Calculated properties

- reconstructed a-Al2O3 surface with OH, where F has displaced OH at 3.6 per square nanometre, recoil ejection of AlF from the surface, kick along the outward normal to the group AlF as a whole with ligands that it shared with its neighbours, which has 4 Al-O and 1 F-Al bonds to the surface and whose Al lies 2.39 Å below the highest atom, 1.11 nm² cell at 0 K, one trajectory after a recoil of 28.56 eV: r²SCAN molecular dynamics (remark: a learned potential made the glass) m(AlF) within the atomic spheres at t = 4.98 fs 0.00 μB, m(AlF) within the atomic spheres at t = 10.23 fs 0.00 μB, m(AlF) within the atomic spheres at t = 14.8 fs 0.00 μB, m(AlF) within the atomic spheres at t = 20.57 fs 0.00 μB, m(AlF) within the atomic spheres at t = 27.42 fs 0.00 μB, m(AlF) within the atomic spheres at t = 34.05 fs 0.00 μB